First-principles data

Compound, Case, Method, Remark, Result
a-Si3N4 with 4.3 NH2/nm² and 4.3 NH/nm², "reaction N-H* + Hf(NMe2)4 → N-Hf(NMe2)3* + HNMe2 (Hf(NMe2)4 = tetrakis(dimethylamido)hafnium) at a full inhibitor layer of benzoic acid (bound by PhCOOH + NH2* → C7H5O2* + NH3; 4.3 per nm²), less one molecule per cell,, A = 1.16 nm² per cell", r2SCAN+rVV10, one patch of a glass that a learned potential made; the slab has a lower form, reacting H-N distance at the transition state (shorter of two) 1.28 Å; reacting H-N distance at the transition state (longer of two) 1.35 Å; reacting Hf-N distance at the transition state (shorter of two) 2.18 Å; reacting Hf-N distance at the transition state (longer of two) 2.63 Å
amorphous HfO2 with 6.7 OH/nm², "reaction O-H* + Hf(NMe2)4 → O-Hf(NMe2)3* + HNMe2 (Hf(NMe2)4 = tetrakis(dimethylamido)hafnium) at a full inhibitor layer of benzotriazole (bound by benzotriazole + OH* → C6H4N3* + H2O; 4.2 per nm²), A = 1.19 nm² per cell", r2SCAN+rVV10, "a surface atom is drawn up, over an unknown barrier; an unconfirmed saddle; one patch of a glass that a learned potential made", reacting H-N distance at the transition state 1.43 Å; reacting Hf-O distance at the transition state 2.35 Å; reacting O-H distance at the transition state 1.14 Å; reacting Hf-N distance at the transition state 2.25 Å